Computed values

When p-type carriers in triclinic Ca2P2O7·2H2O is calculated with HSE06 with spin–orbit coupling (remark: The holes are so heavy that they may hop rather than move in bands, which the calculation assumes), the maximum S²σ/τ at room temperature is 6.3 ×10¹⁰ W/(m K² s), the maximum S²σ/τ at 600 K is 7.2 ×10¹⁰ W/(m K² s) and the maximum S²σ/τ at 900 K is 6.9 ×10¹⁰ W/(m K² s).
We ran DFT-r2SCAN on Ba2GeSe4 (P21/m) and found that its temperature derivative of the valence band maximum energy at room temperature without thermal expansion is 0.30 meV/K, its fixed-lattice zero-point renormalisation of the valence band edge is 70 meV and its electron–phonon renormalisation of the valence band maximum at room temperature with fixed lattice parameters is 137 meV.
When ZnSe (R3m) is calculated with DFT-r2SCAN, the single-crystal elastic constant C11 is 108 GPa, the single-crystal elastic constant C12 is 48.8 GPa, the single-crystal elastic constant C13 is 37.1 GPa, the single-crystal elastic constant C33 is 125 GPa, the single-crystal elastic constant C44 is 25.1 GPa and the single-crystal elastic constant C14 is 3.4 GPa.
We ran DFT-r2SCAN on Sm2OSeF2 (P63/m) (at 600 K) and found that its lattice thermal conductivity along the a axis is 1.2 W m-1 K-1, its lattice thermal conductivity along [010] is 1.2 W m-1 K-1 and its κ_lat (c axis) is 3.2 W m-1 K-1.
We ran PBEsol with spin–orbit coupling on Li2IrIn (F-43m) and found that its Tc with μ* = 0.10 is 0.00 K and its Tc with μ* = 0.16 is 0.00 K.
When RbBiTe2 (R-3m) (at 300 K) is calculated with r2SCAN+rVV10, the lattice thermal conductivity along the a axis is 1.7 W m-1 K-1, the lattice thermal conductivity along [010] is 1.7 W m-1 K-1 and the κ_lat (c axis) is 1.4 W m-1 K-1.
We ran PBEsol with spin–orbit coupling on YbPdTl (P-62m) and found that its phonon cutoff energy is 19 meV.
We ran DFT-r2SCAN on Ba6Ru2ON6 (R-3) and found that its total magnetic moment per atom is 0.00 Bohr magnetons per atom.
We ran DFT-r2SCAN on MgGa2Te4 (I-4) and found that its no is 2.757 and its refractive index nc (E ∥ c) is 2.829.
When Ba2LaRuO6 (R-3) is calculated with r2SCAN and HSE06, the frequency of the strongest IR mode is 491 cm⁻¹, the absolute infrared intensity of the most intense band is 5114 km/mol, the sum of infrared (IR) band intensities is 13700 km/mol and the highest longitudinal-optic (LO) polar mode frequency is 694 cm⁻¹.
When Dion–Jacobson layered perovskite CsBiNb2O7 is calculated with DFT-r2SCAN, the refractive index for polarisation parallel to the a-axis is 2.003, the index of refraction for b-polarized light is 2.189 and the refractive index nc (E ∥ c) is 2.164.
We ran DFT-r2SCAN on YCuSe2 (P3m1) (at 300 K) and found that its lattice thermal conductivity (kL) is 3.3 W m-1 K-1, its κ_lat without phonon-isotope scattering is 3.3 W m-1 K-1, its lattice thermal conductivity κL for 100 nm grains is 2.0 W m-1 K-1, its lattice thermal diffusivity is 1.9 mm²/s, its heat capacity at constant volume (Cv) is 1.72 MJ/(m³ K) and its heat-capacity-weighted anharmonic linewidth-to-frequency ratio in percent is 4.2.
When p-type carriers in YScO2Se (P21/m) is calculated with r2SCAN with spin–orbit coupling, the S (900 K, doping 1e+18 cm⁻³) is 691 μV/K, the S (900 K, doping 1e+19 cm⁻³) is 493 μV/K, the S (900 K, doping 1e+20 cm⁻³) is 296 μV/K and the S (900 K, doping 1e+21 cm⁻³) is 113 μV/K.
We ran r2SCAN+rVV10 on BaCaMnSe3 (Cmcm) (remark: without LO-TO splitting) and found that its ω_max(Γ) is 258 cm⁻¹.
We ran DFT-r2SCAN on Ba2CuO2F2 (I4/mmm) (remark: without LO-TO splitting) and found that its ω_max(Γ) is 529 cm⁻¹.
We ran DFT-r2SCAN on TeSO4 (Cc) (remark: signs depend on the cell's orientation) and found that its piezoelectric constant e31 is -0.97 C/m², its piezoelectric constant e32 is -0.04 C/m², its piezoelectric constant e33 is -0.17 C/m² and its piezoelectric constant e35 is -1.49 C/m².